Compound	Symmetry	Case	Method	Remark	Result
Nb₄N₃	No. 139	Si atom occupying a Nb lattice site, most favorable crystallographically distinct site	optB86b-vdW on r²SCAN geometries	not checked against measurements	dissolution energy of Si with elemental bulk Si and Nb as reference states 2.98 eV
gaseous Zr(NMe2)3(OSiH3)	-	name: tris(dimethylamido)(siloxo)zirconium	ωB97X-D3(BJ)	-	net atomic charge of zirconium in the Hirshfeld scheme 0.72 e; Hirshfeld charge on each NMe2 ligand -0.13 e; Hirshfeld charge of the OSiH3 ligand -0.33 e
ordered Mg₀.₇₅Cd₀.₂₅Te	No. 215	Y atom occupying a Mg lattice site, alloy with ordered site occupancies	hybrid DFT (HSE06)	-	nearest-neighbour distance d_NN of Y (neighbour: Te), charge +1 2.94 Å; Y off-site displacement, q = +1 0.02 Å; nearest-neighbour distance d_NN of Y (neighbour: Te), charge -1 2.96 Å; Y off-site displacement, q = -1 0.35 Å
the gas-phase protolysis SiH(CH3)3 + CH3C(O)OH → Si(CH3)3(OC(CH3)(O)) + H2	-	-	r²SCAN-D4//ωB97X-D3(BJ)	the same calculation in ωB97M-V missed its lab check on activation energies	enthalpic barrier at 298 K from infinitely separated reactants along the singlet reaction path 88.2 kJ/mol